First-principles data

| crystal | space group | case | functional | remark | result |
|---|---|---|---|---|---|
| ordered Sc0.25In0.25Al0.5N | C2/m | substitutional Cd impurity at the Al site, 1 in 8 | HSE06 | doubtful | net magnetic moment of the simulation cell (spin only) 0.250 μ_B; maximum atom-resolved spin moment 0.059 μ_B |
| Rh3Ni4 | I4/mmm | (001) face, 12.2 Å film | r²SCAN | - | theoretical energy gap 0.00 eV |
| Ag2CdSnS2Se2 | Fmm2 | - | SG4 | doubtful: the k-points may have missed a band edge, or a crossing of bands | theoretical gap between the highest occupied and lowest unoccupied levels 0.041 eV |
| BaYb2NiO5 | Immm | - | HSE06 | - | net magnetic moment μ 0.44 μB/atom |